DFT results

At the r²SCAN level, AlN$_{5}$P$_{2}$Zn (Cm, no. 8) shows a calculated density of 3.87 g/cm3, a decomposition energy (negative if stable) of 139 meV per atom and an E$_{coh}$ of 4.64 eV/atom.

At the r²SCAN level, Ag$_{7}$C$_{2}$Ti$_{3}$ (P$\bar{3}$m1, no. 164) shows a calculated density of 8.35 g/cm3, a decomposition energy (negative if stable) of 26 meV per atom, an E$_{coh}$ of 4.46 eV/atom and a DOS at the Fermi level of 0.30 per eV per atom.

At the r²SCAN level, BBe$_{7}$Li$_{2}$Pd$_{2}$ (R3m, no. 160) shows a calculated density of 4.55 g/cm3, a decomposition energy (negative if stable) of 25 meV per atom, an E$_{coh}$ of 3.97 eV/atom and a DOS at the Fermi level of 0.15 per eV per atom.

At the r²SCAN level, AlAsO$_{4}$ (I$\bar{4}$, no. 82) shows a calculated density of 2.82 g/cm3, a decomposition energy (negative if stable) of 13 meV per atom and an E$_{coh}$ of 5.13 eV/atom. As measured, AlAsO4 (trigonal, P3121) has a density of 3.359 g/cm³.

At the r²SCAN level, Re$_{2}$TiW (Fm$\bar{3}$m, no. 225) shows a calculated density of 16.58 g/cm3, a decomposition energy (negative if stable) of -70 meV per atom, an E$_{coh}$ of 7.33 eV/atom and a DOS at the Fermi level of 0.27 per eV per atom.

According to r²SCAN+U, NbV3O4(PO4)4 (Pm) has a calculated density of 3.37 g/cm3 and a decomposition energy (negative if stable) of 14 meV per atom.

According to r²SCAN+D4, Sb2TeSe2 (Pnma) has a calculated density of 5.66 g/cm3 and a decomposition energy (negative if stable) of 22 meV per atom.

According to r²SCAN+rVV10, GeSbTe$_{3}$ (R$\bar{3}$, no. 148) has a calculated density of 5.86 g/cm3, a decomposition energy (negative if stable) of -15 meV per atom and an E$_{coh}$ of 2.98 eV/atom.

According to r²SCAN+U, Ca10Cr4O17(PO4)2 (P1) has a calculated density of 3.25 g/cm3 and a decomposition energy (negative if stable) of 21 meV per atom.

According to r²SCAN, La$_{4}$Tl$_{3}$ (R$\bar{3}$, no. 148) has a calculated density of 8.67 g/cm3, a decomposition energy (negative if stable) of 34 meV per atom, an E$_{coh}$ of 3.61 eV/atom and a DOS at the Fermi level of 0.91 per eV per atom.

At the r²SCAN level, Al$_{2}$Hg$_{5}$Te$_{8}$ (I$\bar{4}$m2, no. 119) shows a calculated density of 6.77 g/cm3, a decomposition energy (negative if stable) of 6 meV per atom and an E$_{coh}$ of 2.17 eV/atom.

According to r²SCAN+U, CrNbO$_{4}$ (C2/m, no. 12) has a calculated density of 4.62 g/cm3 and a decomposition energy (negative if stable) of -19 meV per atom.